Simulation summary

LuPtAs (lutetium platinum arsenide) (space group P6$_3$/mmc, hexagonal), Au atom occupying a Pt lattice site, substituted fraction x = 1/12; HSE06; density of states N(E) averaged over approximately E$_F$ ± 0.4 eV 0.182 states/eV per atom
intermetallic Mg$_2$Pt$_5$Au (space group Pbam, orthorhombic), neutral Mg vacancy, supercell size: 32 atoms; r2SCAN; density of states N(E) averaged over approximately E$_F$ ± 0.4 eV 0.751 states/eV per atom